## excess oxygen atom in a-Ta39Al14N47, in one cell, at the most stable site, with nearby atoms Al 1.82, Ta 2.08, Ta 2.15, Ta 2.17 Å away
r2SCAN results
remark: a most stable site has a host atom moved to another place, and a lower one may have been missed; a learned potential made the glass
O Bader charge: -1.39 e
approx. partial volume V_O: 4.0 Å³
largest displacement of any host atom (here N): 2.61 angstrom

## Cu(111) clean surface, reaction C5H5* → C5H4* + H* (ligand's decomposition on a metal; following CpH → C5H5* + H), 0.88 nm² surface cell
transition-state theory on rev-vdW-DF2//r²SCAN+rVV10 results
log10 k (k in s⁻¹) at 100 °C: -9.9
log10 k (k in s⁻¹) at 200 °C: -5.1
log10 k (k in s⁻¹) at 300 °C: -1.9
log10 k (k in s⁻¹) at 400 °C: 0.4

## O3 on Ir(211) with 9.1 preadsorbed O atoms per nm², surface cell area 1.09 nm²
RPBE//rev-vdW-DF2 results
remark: the same calculation in rev-vdW-DF2 missed its lab check on clean surfaces; the layer rearranges into a higher form than its reference, and a lower one may exist; an adsorbed state may be short-lived; it may split as it lands; a stray imaginary mode, so a lower structure may lie near; the layer has a lower arrangement that the search missed; the search may have missed a lower arrangement of the layer
change in adsorption energy relative to the clean surface (positive = weaker binding): 2.90 eV

## monoclinic BiSbTe3 (P2/m), B substitutional on Te, ordered alloy, 2n site, 1 Sb + 2 Bi nearest neighbours at a mean 3.04 Å
r²SCAN+rVV10 with HSE06 band edges results
remark: an unsure finite-size correction; spin-orbit coupling matters here, and is left out; a charge may not be stable; this method missed its lab check
(−/3−) level relative to the valence band maximum: 0.45 eV
(−/3−) level's depth below the conduction band minimum: 0.16 eV

## formation of HfBr* and HBr* from HfBr2* and H* on the silicon-terminated HfSi(210) surface (indexed with b < c < a)
rev-vdW-DF2 results
remark: this method puts whole depositions too far uphill
ΔE_rxn (species adsorbed separately): 2.50 eV

## OH-terminated α-cristobalite SiO2(101) with 4.9 OH nm⁻² as single silanols, reaction Ga-O-H* + AlMe3 → Ga-O-AlMe2* + CH4 (next cycle's ligand exchange; following O-H* + GaMe3 → O-GaMe2* + CH4 and then O-GaMe2* + H2O → O-GaMe(OH)* + CH4 and then O-GaMe(OH)* + H2O → O-Ga(OH)2* + CH4; the grafted Ga is bonded to one O and one OH of the surface), 1.63 nm² supercell
r²SCAN+rVV10 results
remark: the starting surface has a lower form
d_Al–O (newly formed bond, final state): 1.71 angstrom

## substrate-free Hf0.5Zr0.5O2 film with a thickness of 8 cation layers, cut parallel to the (101) plane of the polar Pca21 crystal, polarization along c, alternating Hf/Zr cation planes, 37 Å² surface cell with 3 O added per face in a peroxo configuration
LDA on r²SCAN+rVV10 geometries results
remark: not checked against measurements
energy of the uncleaved crystal above the bulk monoclinic phase (space group P21/c): 43.3 meV per cation
difference in vacuum energy level, positively poled face minus negatively poled face: -1.77 eV

## monoclinic HfO2 (P21/c), Mg on Hf's site next to Sn on Hf's site, in its lowest form at each charge
DD-r²SCAN results
remark: not checked against measurements
relaxation volume of the defect with charge 0: -0.4 Å³
rate of change of formation energy with (001) in-plane biaxial tensile strain at charge 0: 50 meV/%
formation energy change per unit tensile strain under [100] uniaxial stress, defect charge 0: -20 meV/%

## germanium (Ge), pair made of S on a lattice site and Si on a lattice site, at the measured lattice, charge +1, spin 1/2, about Cs symmetry, nucleus: Ge with 4 Ge at 2.44 to 2.45 Å, 3.92 Å from the atom with the most spin, mean of 2 alike
HSE06 results
remark: the isotropic part lacks core polarization
⁷³Ge A-tensor principal component with the smallest absolute value: -15.8 MHz
germanium-73 hyperfine tensor eigenvalue with the middle absolute value: -16.4 MHz
principal ⁷³Ge HFCC of greatest magnitude: -20.4 MHz

## gas-phase protolysis TaH2Cp2(OH) + H2O → TaHCp2(OH)2 + H2
transition-state theory with Eckart tunneling on ωB97M-V//ωB97X-D3(BJ) results
remark: this method missed its lab check on rates; part of the path wasn't followed, so the barrier may be higher
log10 of the per-collision reaction probability at 100 °C in the high-pressure limit: -17.4
log10 of the per-collision reaction probability at 200 °C in the high-pressure limit: -14.7
log10 of the per-collision reaction probability at 300 °C in the high-pressure limit: -12.9
log10 of the per-collision reaction probability at 400 °C in the high-pressure limit: -11.6

## hydroxyl-covered (0001) face of alpha-Al2O3 bearing 15.3 bridged OH groups per square nanometre, In atom (in CH3In; bonded to C, and to 3 O of the surface) of the adsorbed product of the step O-H* + O-InMe2* → (O)2InMe* + CH4 (earlier: InMe3 binds at O-H and loses Me as CH4), adsorbate coverage of 0.73 per nm²
r²SCAN+rVV10 results
remark: the product may have lower forms
d(In–C): 2.14 angstrom
smallest r(In–O) to a substrate atom: 2.01 angstrom
maximum In–O bond distance to the substrate: 2.15 angstrom
vertical position with respect to the top non-H surface atom prior to adsorption: 1.1 angstrom

## tetragonal Ru2Al3 (I4/mmm), Ga diffusion via vacancies, substitutional on the Al site, paired with V_Al
r2SCAN results
remark: this method missed its lab check; an upper bound
Q at fixed vacancy concentration: 0.89 eV

## hexagonal tungsten carbide (WC) (P-6m2), Be diffusion via vacancies, at a C lattice site with a paired C vacancy, rich limits bounded by the pure elements or by spontaneously forming vacancies, no competing compounds included
PBEsol on r²SCAN geometries results
remark: the same calculation in r2SCAN missed its lab check; diffusion in real samples may be far faster
activation energy of diffusion with equilibrium vacancies, W-rich: 4.79 eV
activation energy of diffusion with equilibrium vacancies, C-rich: 5.28 eV

## bare AlN(10-10) surface, reaction C3H8(g) → CH(CH3)2* + H* (dissociative adsorption; CH(CH3)2 goes to the Al atom and H to the N atom) at two bonded surface atoms (bare Al and bare N), 1.23 nm² surface cell
r²SCAN+rVV10 results
d(C–Al) at the TS (bond formed): 2.15 angstrom
d(H–N) at the TS (bond formed): 1.42 angstrom
transition-state interatomic distance of the C–H bond broken in the reaction: 1.41 angstrom
lower bound on the imaginary frequency of the transition state: 1426 cm-1

## a-InGaZnO (In:Ga:Zn = 1:4:1), Ga atom (neighbours O at 1.84, 1.90, 1.96 and 1.96 Å; H at 1.70 Å; nearest metal Ga at 3.20 Å; 1.7 Å from the defect) at interstitial H (charge -1; as H on metal; nearest metals Ga at 1.7 Å, Ga at 1.8 Å, Ga at 2.7 Å, Ga at 2.9 Å and Zn at 3.2 Å)
r²SCAN ΔSCF results
remark: not checked against measurements; a learned potential made the glass; usually not the lowest form at this charge; without the cell's charged background, about 0.2 eV higher per unit of positive charge
ΔE_B(Ga 2p) with respect to the pristine-film Ga average: -0.52 eV

## amorphous In-Ga oxide (In:Ga = 3:1), Ga atom (bonded to 5 O at 1.82 to 2.02 Å), defect-free, quenched sample 8
r2SCAN results
remark: such values missed their lab check; a learned potential made the glass; the sign means little, as η is near 1
C_Q (e²qQ/h) of ⁷¹Ga: 5.1 MHz
EFG tensor asymmetry: 0.95

## a-In-Ga-O (cation ratio In:Ga = 1:5), O atom (bonded to 3 Ga; 3.07 Å from the defect) at interstitial H (charge -1; as a hydroxyl; nearest metals Ga at 2.4 Å, Ga at 2.6 Å, Ga at 2.7 Å, Ga at 2.7 Å and Ga at 2.8 Å)
r2SCAN results
remark: not checked against measurements; a learned potential made the glass; metals trap two of the electrons, and in HSE06 such forms are almost never as stable as charge +1; without the cell's charged background, about 0.2 eV higher per unit of positive charge; with the core hole its sign may differ
O 1s BE shift (initial state only) vs. mean O BE of the defect-free film: 0.07 eV
initial-state contribution to the O 1s binding energy shift, referenced to the same atom with no defect present: -0.12 eV

## gaseous Sc(NH2)(OEt)2, name: amidodiethoxoscandium
binary-encounter-Bethe (BEB) theory on G0W0 levels//ωB97X-D3(BJ) results
remark: not checked against measurements
maximum total electron-impact ionization cross section: 22.6 Å²
electron ionization (EI) cross-section peak energy: 78 eV

## B-niobia, Zn substitutional on Nb
HSE06 results
shortest Zn–O separation, defect charge +3: 1.91 angstrom
magnitude of the Zn displacement from its lattice site for defect charge +3: 0.57 angstrom
shortest Zn–O separation, defect charge +2: 1.91 angstrom
magnitude of the Zn displacement from its lattice site for defect charge +2: 0.66 angstrom
shortest Zn–O separation, defect charge +1: 2.00 angstrom
magnitude of the Zn displacement from its lattice site for defect charge +1: 0.41 angstrom

## diamond (carbon), Co on a lattice site, total magnetic moment 1 μB for q = 0 and 2 μB for q = -1
HSE06 results
remark: such values missed their lab check
relaxation energy in charge state 0, from the equilibrium geometry of charge state -1: 0.23 eV
Huang-Rhys parameter for charge state 0, from the relaxed geometry of charge state -1: 4.5
effective phonon energy at charge 0, 0/-1 configuration coordinate: 52 meV
relaxation energy in charge state -1, from the equilibrium geometry of charge state 0: 0.23 eV
Huang-Rhys parameter for charge state -1, from the relaxed geometry of charge state 0: 4.3
effective phonon energy at charge -1, 0/-1 configuration coordinate: 53 meV

## amorphous Ga2O3, O atom (bonded to 3 Ga; 3.44 Å from the defect) (the higher in coupling of 2 such) at an O vacancy (charge +2; the missing O was bonded to 3 Ga; nearest metals Ga at 2.1 Å, Ga at 2.2 Å, Ga at 3.0 Å, Ga at 3.1 Å and Ga at 3.3 Å)
LAK on r²SCAN geometries results
remark: such values missed their lab check; a learned potential made the glass
¹⁷O quadrupole coupling constant (C_Q): 4.79 MHz

## a-Ga-Zn-O (cation ratio Ga:Zn = 1:1), Zn atom (bonded to 4 O; 3.46 Å from the defect) at interstitial H (charge -1; as H on metal; nearest metals Zn at 1.6 Å, Zn at 1.7 Å, Ga at 2.8 Å, Ga at 3.3 Å and Zn at 3.4 Å)
r2SCAN results
remark: such values missed their lab check; a learned potential made the glass; usually not the lowest form at this charge; includes a lasting rearrangement of the glass
C_Q(⁶⁷Zn): 24.2 MHz
EFG tensor asymmetry: 0.60

## initially bare rutile SnO2(110), after replacing 2.3 O per nm² by 2 Br each, 1.29 nm² cell
r²SCAN+rVV10 results
remark: sensitive to the slab's thickness
pre-modification mean Bader charge of surface Sn that becomes bonded to 1 added Br: 2.55 e
mean atoms-in-molecules (AIM) Bader charge after the modification for surface Sn having 1 added Br in its coordination shell: 2.48 e
d_bb(Sn–O), mean over intact back bonds, before modification, surface Sn bonded to 1 added Br: 2.081 angstrom
final mean length of surviving Sn–O back bonds at surface Sn coordinated by 1 added Br: 2.067 angstrom

## Ru substituting for Sc at the coincidence interface of Al3Sc(111) with Ti-terminated TiN(111), interfacial solute density of one atom per 0.87 nm², 1:4 surface cells in coincidence at 0°, TiN side strained by -3.4% and -3.4%
PBEsol results
remark: the same calculation in r2SCAN missed its lab check; an idealized interface, with no sites tried inside the TiN; the conductor would break within itself first
change in Griffith work of interfacial separation per solute atom (Rice-Wang, negative if embrittling), solute on the TiN fracture surface: 2.71 eV

## gas-phase electron-impact ion-pair formation MoCl5(SH) + e⁻ → MoCl4(SH)⁺ (weakly bound complex) + Cl⁻ + e⁻
CCSD(T)//ωB97X-D3(BJ) results
remark: not checked against measurements; some of this molecule's thresholds have a large triples correction
reaction threshold energy from thermochemistry at 0 K: 5.62 eV

## Nb_1 on Ni(100)
RPBE results
remark: the same calculation in r2SCAN+rVV10 missed its lab check on metal adatoms
adatom adsorption energy E_ads (gas-phase atom as zero, negative if bound): -5.634 eV

## aqueous cleavage of the Si-Si bond of Si(OH)-Si at a corner of a ten-atom cage cut from silicon and capped with H, as on a (111) face (a cluster model of silicon) by water (helped by NH3), microsolvated by 3 additional H2O, c(etchant) = 1 mol/L, direct path without an adduct
PBE0-D3(BJ)/SMD//B3LYP-D4 results
remark: this method missed its lab check
relative Gibbs energy of the pre-reactive complex (25 °C, separated reactants as zero): 7.2 kJ/mol
G_TS1 − ΣG(isolated reactants) at 25 °C (forming Si–O and breaking Si–Si with H transfer): 58.7 kJ/mol
relative free energy of the post-cleavage intermediate carrying a new group on its center (25 °C, sum of isolated reactants set to zero): 43.2 kJ/mol
relative Gibbs energy of TS2 (hydrogen transfer, 25 °C, separated reactants as zero): 51.7 kJ/mol
G_rel of the product complex (25 °C, reference: infinitely separated reactants): -39.3 kJ/mol

## magnesia (MgO), Al substitutional on Mg, net charge +1 e
HSE06 (partly with r²SCAN force constants) + T-matrix results
remark: not checked against measurements; the defect's scattering is probably a little low; a charged defect's resonance can depend on the cell's size
first (lowest) phonon-scattering resonance frequency, from phase shifts, whether sharp or broad: 10 THz

## beta-silicon nitride, pair made of a C substitutional on Si and a Ti substitutional on Si, N↑ − N↓ equivalent to 1 μB at q = +1 and 0 μB at q = 0, higher-lying local minimum at q = 0
r2SCAN results
remark: this method missed its lab check
(+/0) level relative to the valence band maximum: 0.57 eV
(+/0) level's depth below the conduction band minimum: 4.42 eV

## a-InGaZnO (In:Ga:Zn = 3:2:1), Zn atom (bonded to 4 O; to 5 O without the defect; 3.46 Å from the defect) at an O vacancy holding one H (charge -1; as H on metal; the missing O was bonded to 1 In, 1 Ga and 2 Zn; nearest metals Ga at 1.8 Å, Zn at 2.1 Å, In at 2.4 Å, Zn at 2.7 Å and Ga at 3.2 Å)
r2SCAN results
remark: such values missed their lab check; a learned potential made the glass; it may ionize in a larger cell; metals trap two of the electrons, and in HSE06 such forms are almost never as stable as charge +1
C_Q(⁶⁷Zn): 25.8 MHz
EFG tensor asymmetry: 0.76

## Si0.5Ge0.5(100), with OH on each dimer's Si and H on its Ge, on alternate sides of the row, band of the symmetric C-H stretch of CH3 bonded to Si (3 modes per cell) at the reacting site after the step O-H* + SiMe3(NMe2) → O-SiMe3* + HNMe2, cell area 1.2 nm²
PBEsol results
remark: not checked against measurements; one random arrangement of the alloy; the product may have lower forms; rough, from few k-points
per-cell infrared absorption intensity summed over x and y in the surface plane: 6.2 km/mol

## Ru(0001), with a quarter layer of O in hcp hollows (2×2), after adsorbing 15.9 F per nm², removal of one surface atom as RuO2F2(g), 1.01 nm² cell
RPBE//r²SCAN+rVV10 results
remark: not checked against measurements; a rebuilt layer, which a real surface needn't reach; an upper bound
energy required for removal at the least strongly held site found, any ligands being taken from the surface: 0.65 eV